Calculated properties

According to r2SCAN+rVV10, orthorhombic Ba2ZnBi2 (space group Ibam) has a rms displacement at 298 K (Ba, a) of 0.121 Å, a rms displacement at 298 K (Ba, b) of 0.119 Å, a rms displacement at 298 K (Ba, c) of 0.121 Å, a rms displacement at 298 K (Zn, a) of 0.121 Å, a rms displacement at 298 K (Zn, b) of 0.124 Å and a rms displacement at 298 K (Zn, c) of 0.120 Å. According to DFT (r2SCAN), orthorhombic Sc3FeC4 (space group Immm) has a rms displacement at 298 K (Sc, a) of 0.060 Å, a rms displacement at 298 K (Sc, b) of 0.058 Å, a rms displacement at 298 K (Sc, c) of 0.058 Å, a rms displacement at 298 K (Fe, a) of 0.065 Å, a rms displacement at 298 K (Fe, b) of 0.053 Å and a rms displacement at 298 K (Fe, c) of 0.056 Å. At the DFT (r2SCAN) level, rhombohedral Sr3YIrO6 (space group R-3c) shows a rms displacement at 298 K (O, c) of 0.075 Å and a rms displacement at 298 K (O, perpendicular to c) of 0.086 Å. According to DFT (r2SCAN), RbSm2CuS4 (space group Cmcm) has a rms displacement at 298 K (Cu, a) of 0.124 Å, a rms displacement at 298 K (Cu, b) of 0.116 Å, a rms displacement at 298 K (Cu, c) of 0.103 Å, a rms displacement at 298 K (S, a) of 0.086 Å, a rms displacement at 298 K (S, b) of 0.095 Å and a rms displacement at 298 K (S, c) of 0.098 Å.